DFT results

| crystal | case | theory | remark | result |
|---|---|---|---|---|
| CH2C(O)CHC(CH2)O adsorbed on Rh(100) | - | rev-vdW-DF2 | - | net atoms-in-molecules (AIM) charge of the adsorbate -0.91 e; change in work function due to adsorption of one adsorbate per 1.16 nm² -0.59 eV; wavenumber of the stiffest harmonic adsorbate mode 3085 cm⁻¹ |
| NH3 adsorbed on an Ir(111) slab already carrying 2.5 Me-amd per nm² | 1.61 nm² cell, Me-amd: N,N'-dimethylacetamidinate | rev-vdW-DF2 | - | net atoms-in-molecules (AIM) charge of the adsorbate 0.17 e; work function change upon adsorption, ΔΦ -0.22 eV; wavenumber of the stiffest harmonic adsorbate mode 3425 cm⁻¹ |
| atomic H adsorbed on Mo(110) precovered with 1.7 PhMe per nm² | A = 1.75 nm² | rev-vdW-DF2 | the search may have missed a lower arrangement of the layer | net atoms-in-molecules (AIM) charge of the adsorbate -0.47 e; work function change upon adsorption, ΔΦ 0.01 eV; wavenumber of the stiffest harmonic adsorbate mode 1125 cm⁻¹ |